The reaction toluidine → C7H8N* + H* (by N-H scission, opening one of the surface's Si-O bonds; toluidine = p-toluidine) on methyl-terminated amorphous SiO2 with residual OH (2.8 Si-CH3 and 1.4 OH per nm²), a model of SiOCH (10 Pa gas pressure, 1.45 nm² cell) was studied in transition-state theory on rev-vdW-DF2//r2SCAN+rVV10 (remark: this method missed its lab check on sticking probabilities; one patch of a glass that a learned potential made; the slab may have a lower form; with estimated vibrations), where its log10 of the first-order rate constant for reaction of the adsorbed species, in s⁻¹, at 250 °C equals -5.7.
Within r²SCAN, an In atom (neighbours O at 2.12, 2.25, 2.26, 2.28 and 2.30 Å; H at 1.90 Å; nearest metal Ga at 2.99 Å; 1.9 Å from the defect) at interstitial H (charge -1; as H on metal; nearest metals In at 1.9 Å, In at 1.9 Å, Zn at 2.9 Å, Ga at 3.1 Å and Zn at 3.7 Å) in a-InGaZnO4 (cooling rate 270 K/ps) (remark: not checked against measurements; a learned potential made the glass; usually not the lowest form at this charge; without the cell's charged background, about 0.2 eV higher per unit of positive charge; with the core hole its sign may differ) is found to have an initial-state contribution to the In 1s binding energy shift from the average over In atoms in the defect-free film of 0.37 eV and an In 1s binding energy shift without final-state effects, relative to the same atom in the absence of the defect of -0.20 eV.
Within r²SCAN, migration of the S_{O}–v_{O} pair in ferroelectric orthorhombic HfO2 (path: the lowest for long-range travel along one line, charge +2) (remark: a rival form or path lies close; it may have changed its form; not checked against measurements) is found to have a migration energy at +2% biaxial strain in the (001) plane of 1.184 eV.
Within HSE, an O atom (bonded to 1 H at 0.96 Å and 1 Ge at 1.74 Å with an angle of 116°; 4.9 Å into the amorphous GeO2 from the interface) in a stack of GeO2 film on the Ge(001) substrate (remark: one small model of the interface) is found to have a ground-state O partial charge from intrinsic atomic orbitals of -0.81 e.
SiH2(NMe2)2 adsorbed on bare Ru(0001) (coverage 0.99 × 10¹⁴ cm⁻², molecular state) was studied in r2SCAN+rVV10 (remark: at best metastable, as a reacted form is lower in r2SCAN+rVV10), where its shortest adsorbate–surface H–Ru distance equals 2.10 angstrom, its largest-magnitude change in C-H bond length on adsorption (signed) equals 0.033 angstrom, its largest-magnitude change in Si-N bond length on adsorption (signed) equals 0.020 angstrom and its largest-magnitude change in C-N bond length on adsorption (signed) equals -0.015 angstrom.
Within r2SCAN+rVV10//rev-vdW-DF2, the reaction cyclo[CH2CH2CH2CH2CH]* → cyclo[CH2CH2CH2CHCH]* + H* on Si-terminated tetragonal MoSi2(112) (remark: not checked against measurements) is found to have a reaction energy relative to isolated adsorbed species, without coadsorbate interactions of 0.10 eV.
Within GGA-PBEsol, the band of the rock of CH3 bonded to Si (mixed with the antisymmetric Si-C stretch of CH3 bonded to Si; the 3rd highest in wavenumber of 3 such; 3 modes per cell) at the reacting site after the step Si-H* + SiMe3Cl → Si-SiMe3* + HCl on H/Si(100)-(2×1) at 1 ML coverage (one H on each dimerized Si) (A_cell = 1.2 nm²) (remark: the product may have lower forms) is found to have a harmonic freq. (intensity-weighted avg.) of 668 cm^-1.